Simulation summary

With HISS + one-dimensional multiphonon theory with HSE06 coupling, we obtain for the Au(Ti) defect in rutile titanium dioxide in P4_2/mnm (spin state with total moment 0 μB for defect charge +1 and 1 μB for defect charge 0) (remark: one charge is never the lowest (negative U); depends on the cell's size; a lower state was found; from an extrapolated curve; other routes probably dominate; such values missed their lab check badly, and real capture can be far faster) a direct multiphonon capture cross-section at 300 K (electron capture at charge +1) of 4.1e-16 cm².
With hybrid DFT (HSE06), we obtain for a N(C)-C(Si) pair in 4H-silicon carbide (4H polytype, charge 0, spin 1/2, on the hexagonal site of C and the quasi-cubic site of Si, about Cs symmetry, nucleus: C with 4 Si at 1.88 to 1.90 Å, 4.41 Å from the atom with the most spin) an isotropic ¹³C hyperfine coupling a of 17.7 MHz, an axial ¹³C hyperfine coupling b (A∥ = a + 2b) of 1.76 MHz, a net spin on the atom (in its Voronoi cell) of 0.018 electrons, a net s spin on the atom (in its PAW sphere) of 0.003 electrons and a net p spin on the atom (in its PAW sphere) of 0.009 electrons.
With r2SCAN+rVV10, we obtain for one Ar atom in amorphous TiSi2O6 network (at one cell's bottleneck, in a ring of 3 Ti, 3 Si and 6 O atoms, centred 2.11 Å from the nearest atom of the undisturbed glass, closest contact Ar to O 2.64 Å, at the transition state) (remark: a learned potential made the glass) a Bader charge of Ar of -0.02 e, a largest displacement of an atom of the glass of 0.59 Å and a strain energy of the glass of 0.64 eV.
Calculations on vanadium substituting for Ga in zinc-blende gallium antimonide in F-43m (spin state with total moment 2 μB for defect charge 0 and 3 μB for defect charge -1) with DFT (r2SCAN) (remark: one charge would lose its carrier to a band; such energies were too low in their lab check) yield a vertical emission energy if radiative (hole capture at charge -1) of 0.39 eV.
Calculations on RuCl2(CO)3(ads) → RuCl(CO)3(ads) + Cl(ads) on Al-terminated RuAl(100), CH3CH(CH2)CH3-precovered at 1.9 nm⁻² (surface cell area 1.07 nm²) with optB88-vdW//rev-vdW-DF2 (remark: the same calculation in rev-vdW-DF2 missed its lab check on clean surfaces' barriers; it may split as it lands; no saddle was found on the path; the top lies below the separated reactants or products) yield an energy of the proposed path's top above the adsorbed reactant of -0.02 eV.
With optB86b-vdW on r2SCAN geometries, we obtain for Pt migration by the vacancy mechanism in Nb2N in P-31m (on Nb's site, paired with a vacancy of Nb) (remark: the same calculation in r2SCAN missed its lab check) an activation energy of diffusion at a fixed vacancy concentration of 2.73 eV.
With hybrid DFT (HSE06), we obtain for a regular Hf-O bond near the interface of the (100) face of orthorhombic HfO2 on amorphous SiO2 (0.6 Å into the orthorhombic HfO2 from interface 1, total charge 0, reaction: Hf-O + HF → Hf-F + H-O) (remark: one path at one site in one model; not checked against measurements) an energy of the initial state relative to the neutral site alone and HF in the gas of -0.25 eV, an energy of the transition state relative to the neutral site alone and HF in the gas of 0.13 eV and an energy of the final state relative to the neutral site alone and HF in the gas of -0.41 eV.
Calculations on the In(Hf) defect in ferroelectric orthorhombic hafnium oxide (charge 0, spin 1/2, about C1 symmetry, nucleus: Hf with 7 O at 2.05 to 2.20 Å, 2.14 Å from the atom with the most spin) with DD-PBE0 on HSE06 geometries (remark: a lower, rearranged state exists; the electron may be partly the host's own; the isotropic part lacks core polarization) yield an isotropic ¹⁷⁷Hf hyperfine coupling a of -9.96 MHz and an axial ¹⁷⁷Hf hyperfine coupling b (A∥ = a + 2b) of -0.29 MHz.
Calculations on surface-bound CH2CHNCH on aluminum-terminated NiAl(100) with optB88-vdW//rev-vdW-DF2 (remark: the same calculation in rev-vdW-DF2 missed its lab check) yield a formation energy (against CH4(g), NH3(g) and H2(g)) of 2.35 eV.
Calculations on a Ga dangling bond (backed by three N) with the Ga replaced by Ge, near the interface of Si3N4 on the polar faces of Al0.25Ga0.75N (in the Al0.25Ga0.75N layer, 0.6 Å from its metal-polar (0001) boundary with Si3N4 (interface 1)) with DFT (r2SCAN) (remark: one site in one model; one charge is only metastable; the carrier is trapped on other atoms nearby; the same calculation in HSE06 missed its lab check) yield a transition level above valence band of Al0.25Ga0.75N (0/-1) of 3.35 eV and a transition level above valence band of Al0.25Ga0.75N (-1/-2) of 3.67 eV.
Calculations on a Si(Ga)-Cd(Ga) pair in 3C-gallium phosphide (charge 0, Cs symmetry, local vibrational mode: the 3rd highest of 3) with HSE06 at r2SCAN's lattice yield a harmonic wavenumber (64-site cell, one k-point) of 461 cm-1.
Calculations on HF attack on a TaO(OH)2-OTaO(OH)2 cluster representing Ta2O5 with Ta–O bond rupture in aqueous medium (no added explicit waters, c(etchant) = 1 mol dm⁻³, path starting with coordination of the new group to the metal) with PBE0-D3(BJ)/SMD//B3LYP-D4 (remark: this method missed its lab check; the metal has fewer neighbors than in many solids, so may react far more easily than its film; the metal may hold too few waters; ωB97M-V's barriers on metals are below measured ones; forms with a further bridge, which can be much lower, were left out) yield a Gibbs energy barrier at 25 °C (largest rise from the reactants or any minimum reached first) of 63.2 kJ/mol and a log10 of the Eyring rate per bond in s⁻¹ (25 °C, 1 mol/L of etchant) of 1.7.
Calculations on the Ca(Ga) defect in luzonite-type Ga3AlAs4 (alloy with ordered site occupancies) with r2SCAN with HSE06 band edges (remark: this method missed its lab check on levels) yield a zero phonon line (electron capture at charge 0) of 1.45 eV.
With ωB97M-V//ωB97X-D3(BJ), we obtain for the gas-phase dissociative electron attachment e⁻ + P(NHMe)3 → P(NHMe)2⁻ + NHMe (remark: not checked against measurements) a thermochemical threshold energy at 0 K of 2.76 eV.
Calculations on the Bi(Zn) defect in zinc-blende ZnTe (lowest-energy configuration for each charge state) with DFT (r2SCAN) (remark: not checked against measurements) yield an isotropic principal value of the elastic dipole (positive if it expands the crystal) (charge +1, Fermi level at the valence band top) of 10.1 eV.
With r2SCAN with a full core hole, we obtain for an O atom (neighbours Ga at 1.84 Å (which has 5 O), Ga at 1.86 Å (5 O), Zn at 1.94 Å (5 O)) in amorphous indium gallium zinc oxide with an atomic ratio of In:Ga:Zn = 2:3:1 (quenched sample no. 1, free of defects, convolved with a 1 eV broadening function, energies calibrated on the observed peak of ZnO) (remark: not checked against measurements; a learned potential made the glass) a peak cross-section of the O K-edge absorption (1st of 3 peaks) of 1.20 Mb, a peak cross-section of the O K-edge absorption (2nd of 3 peaks) of 0.72 Mb and a peak cross-section of the O K-edge absorption (3rd of 3 peaks) of 0.49 Mb.